First-principles data

Rb₆Si₂O₇ (space group P2₁/c, no. 14) was studied in r2SCAN, where its shear modulus of elasticity equals 20.1 GPa, its Young modulus equals 51.9 GPa, its Poisson's ratio (μ) equals 0.29, its volumetric mass density equals 3.95 g/cm³, its bulk modulus B equals 41.6 GPa and its elastic anisotropy (universal index) equals 0.16.

Within r²SCAN+rVV10, C₂H₈CdCl₂N₄S₂ (space group Pmn2₁, no. 31) is found to have a shear modulus of elasticity of 9.5 GPa, a Young modulus of 24.4 GPa, a Poisson's ratio (μ) of 0.29, a volumetric mass density of 2.37 g/cm³, a bulk modulus B of 16.9 GPa and an elastic anisotropy (universal index) of 2.3.

the silver chloride Ag₂Cl₁₃ (space group P1̄, no. 2) was studied in r²SCAN+rVV10, where its shear modulus of elasticity equals 5.2 GPa, its Young modulus equals 13.9 GPa, its Poisson's ratio (μ) equals 0.32, its volumetric mass density equals 2.85 g/cm³, its bulk modulus B equals 11.9 GPa and its elastic anisotropy (universal index) equals 3.6.

Cs₂BaP₂O₆ (space group R3̄m, no. 166) was studied in r2SCAN, where its shear modulus of elasticity equals 20.4 GPa, its Young modulus equals 54.7 GPa, its Poisson's ratio (μ) equals 0.34, its volumetric mass density equals 4.41 g/cm³, its bulk modulus B equals 55.9 GPa and its elastic anisotropy (universal index) equals 1.5.